Task: estimate the LAK ΔSCF on r²SCAN geometries result for an In atom (neighbours O at 2.09, 2.21, 2.21, 2.23 and 2.37 Å; H at 1.88 Å; nearest metal Zn at 2.95 Å; 1.88 Å from the defect) at an O vacancy holding one H (charge -1; as H on metal; the missing O was bonded to 2 In, 1 Ga and 1 Zn; nearest metals In at 2.0 Å, In at 2.2 Å, Zn at 2.5 Å, Ga at 3.0 Å and Zn at 3.1 Å) in amorphous In-Ga-Zn oxide (In:Ga:Zn = 2:1:3) (remark: not checked against measurements; a learned potential made the glass; metals trap two of the electrons, and in HSE06 such forms are almost never as stable as charge +1; without the cell's charged background, about 0.2 eV higher per unit of positive charge).
Answer: core-level In 3d binding-energy shift (relative to its element's mean in the defect-free film) 0.05 eV

Task: estimate the r²SCAN on HSE06 geometries result for a complex of yttrium on the zirconium site and lanthanum on the zirconium site in ordered Hf$_{0.5}$Zr$_{0.5}$O$_2$ (Pc) (polar orthorhombic phase, Hf and Zr in alternate (001) planes, charge -1, spin 1/2, about C1 symmetry, nucleus: La with 8 O at 2.29 to 2.94 Å, part of the defect, 2.29 Å from the atom with the most spin) (remark: this charge is never the stable one; the isotropic part lacks core polarization).
Answer: isotropic ¹³⁹La hyperfine coupling a 141 MHz and axial ¹³⁹La hyperfine coupling b (A∥ = a + 2b) 56.1 MHz

Task: estimate the dielectric-dependent r²SCAN hybrid on r²SCAN geometries result for F_i at the 90° Ga-core Shockley partial in GaAs (F$\bar{4}$3m) (Burgers vector 1/6⟨112⟩, line along ⟨110⟩, glide plane (111), core structure: glide set, with the double-period reconstruction, one defect per 16.0 Å of line) (remark: the same calculation in r2SCAN missed its lab check in Si; includes the potential of a charged line, which depends on the cell).
Answer: binding energy to the dislocation (positive if they attract, Fermi level at mid-gap, charge +1 at the core and -1 in the bulk) 1.68 eV

Q: What does rev-vdW-DF2 give for a cluster of 6 palladium atoms on an octahedrally coordinated (1T) HfS$_2$ monolayer (most stable structure located, not reacted with the substrate) (remark: the same calculation in r2SCAN+rVV10 missed its lab check; a larger cell may hold a lower, longer shape)?
A: The binding energy per atom against isolated adatoms (positive if bound) is -0.28 eV, the energy to detach one atom as an isolated adatom is -0.51 eV, the energy per atom relative to the bulk metal is 0.90 eV, the binding energy per atom against free atoms (positive if bound) is 3.12 eV and the energy to split into adsorbed clusters of 3 and 3 atoms is -0.51 eV.